Calculated properties

crystal; symmetry; case; theory; remark; surface energy [J/m2]
hexagonal Co₂Ge; P6₃/mmc, hexagonal; (11-20) surface; r²SCAN; perhaps lowered by a distortion; 1.41